DFT results

We ran GGA-PBEsol on a film, in (10-10) orientation, of VIrGa (around 12 Å in thickness, indices relative to the ordered structure's axes, outermost Ga exchanged for Si) and found that its workfunction is 4.64 eV. We ran vdW-DF-C09 on the (001) facet of AgCu2Al in Pmmn, orthorhombic (film thickness 14.0 Å) and found that its workfunction is 4.29 eV. We ran GGA-PBEsol on a film, in (0001) orientation, of Rh (thickness ~13 Å, Ni replacing the outermost Rh atoms) and found that its workfunction is 4.93 eV. We ran r2SCAN meta-GGA on the (111) facet of TmAl3 in Pm-3m, cubic (film thickness 4.8 Å) (remark: doubtful) and found that its workfunction is 3.27 eV. When a film, in (10-11) orientation, of Mg8Ag6Sn (with a thickness of about 13 Å, orientation given in the ordered crystal's own axes) is calculated with r2SCAN meta-GGA, the workfunction is 4.03 eV. When a (100) film of NiAu2In (about 8 Å thick ({110} on the underlying tetragonal axes)) is calculated with r2SCAN meta-GGA, the workfunction is 4.71 eV. We ran r2SCAN meta-GGA on substitutional Ir on the Nb site in a sheet of PdNb2Te6 (1 out of 6) (remark: doubtful) and found that its workfunction is 4.72 eV. We ran GGA-PBEsol on the (001) facet of Hf5Bi4 in I4/m, tetragonal (film thickness 3.8 Å) and found that its workfunction is 4.19 eV.